Computed values

AlAs<sub>5</sub>In<sub>6</sub>P<sub>2</sub> (Cm, #8), neutral In-on-P antisite defect (next to 4 In), 42-atom cell
functional: r²SCAN
average outward breathing displacement of the defect's nearest neighbours: 0.172 angstrom
maximum host-atom displacement: 0.228 angstrom

C<sub>2</sub>Hf<sub>3</sub>Sn<sub>2</sub>Zr (P3m1, #156), neutral C monovacancy (next to 3 Hf and 3 Zr), 32-atom cell
functional: r²SCAN
average outward breathing displacement of the defect's nearest neighbours: 0.066 angstrom
maximum host-atom displacement: 0.070 angstrom

LaPd<sub>2</sub>Y (P4/mmm, #123), neutral La monovacancy, 32-atom cell
functional: r²SCAN
average outward breathing displacement of the defect's nearest neighbours: -0.042 angstrom
maximum host-atom displacement: 0.382 angstrom

PdTe<sub>4</sub> (P-1, #2), neutral Pd monovacancy, 30-atom cell
functional: rVV10
average outward breathing displacement of the defect's nearest neighbours: -0.254 angstrom
maximum host-atom displacement: 0.867 angstrom

Ti2Ir (I4/mmm), neutral Ti vacancy, 27-atom cell
functional: r²SCAN
average outward breathing displacement of the defect's nearest neighbours: 0.002 angstrom
maximum host-atom displacement: 0.099 angstrom

CdO<sub>6</sub>Sn<sub>3</sub>Zn<sub>2</sub> (Cm, #8), neutral Zn-on-Sn antisite defect (site 3 of 3), 24-atom cell
functional: rVV10
average outward breathing displacement of the defect's nearest neighbours: 0.000 angstrom
maximum host-atom displacement: 0.098 angstrom

Cu<sub>2</sub>S<sub>4</sub>SnZn (P-42c, #112), neutral Sn monovacancy, 32-atom cell
functional: r²SCAN
average outward breathing displacement of the defect's nearest neighbours: -0.053 angstrom
maximum host-atom displacement: 0.142 angstrom

AsBi<sub>3</sub>Sc<sub>8</sub>Te<sub>4</sub> (R-3m, #166), neutral Bi-on-Te antisite defect (site 2 of 2), 32-atom cell
functional: r²SCAN
average outward breathing displacement of the defect's nearest neighbours: -0.007 angstrom
maximum host-atom displacement: 0.024 angstrom

Ge2Sb4STe7 (Pm), neutral Sb vacancy (site 1 of 4), 28-atom cell
functional: r2SCAN+rVV10
average outward breathing displacement of the defect's nearest neighbours: -0.058 angstrom
maximum host-atom displacement: 0.487 angstrom

AlCu<sub>2</sub>Pt (P4/mmm, #123), neutral Al monovacancy, 32-atom cell
functional: r²SCAN
average outward breathing displacement of the defect's nearest neighbours: -0.026 angstrom
maximum host-atom displacement: 0.044 angstrom

GaN<sub>3</sub>Zr<sub>4</sub> (P6<sub>3</sub>/mmc, #194), neutral Zr monovacancy (3-fold site), 48-atom cell
functional: r²SCAN
average outward breathing displacement of the defect's nearest neighbours: 0.085 angstrom
maximum host-atom displacement: 0.095 angstrom

Hf6CuAs2 (P31m), neutral Hf vacancy (11-fold site), 27-atom cell
functional: r²SCAN
average outward breathing displacement of the defect's nearest neighbours: -0.038 angstrom
maximum host-atom displacement: 0.202 angstrom

C<sub>3</sub>NbTaW<sub>2</sub> (R3m, #160), neutral W monovacancy (3-fold site), 28-atom cell
functional: r²SCAN
average outward breathing displacement of the defect's nearest neighbours: -0.017 angstrom
maximum host-atom displacement: 0.162 angstrom

Cu<sub>6</sub>PdPt (P4/mmm, #123), neutral Pd-on-Cu antisite defect (next to 8 Cu, 2 Pd and 2 Pt), 32-atom cell
functional: r²SCAN
average outward breathing displacement of the defect's nearest neighbours: 0.034 angstrom
maximum host-atom displacement: 0.078 angstrom

InN<sub>6</sub>Sc<sub>3</sub>Y<sub>2</sub> (Pm, #6), neutral Y monovacancy (site 1 of 2), 24-atom cell
functional: r²SCAN
average outward breathing displacement of the defect's nearest neighbours: 0.099 angstrom
maximum host-atom displacement: 0.179 angstrom

TaW4Mo (P21/m), neutral W-on-Mo antisite, 24-atom cell
functional: r²SCAN
average outward breathing displacement of the defect's nearest neighbours: 0.004 angstrom
maximum host-atom displacement: 0.008 angstrom